First-principles data

Neutral antisite manganese on the titanium sublattice in titanium manganese oxide Ti3MnO8 (space group P6_3mc) (24 atoms per supercell) was studied in PBE, where its mean outward shift of the defect site's first shell of neighbours equals -0.031 Å and its largest shift of a host atom equals 0.067 Å.
Within LDA, neutral antisite carbon on the silicon sublattice (site 1 of 4) in ordered Sn0.2Si0.8C (space group Cm) (30 atoms per supercell) is found to have a mean outward shift of the defect site's first shell of neighbours of -0.227 Å and a largest shift of a host atom of 0.247 Å.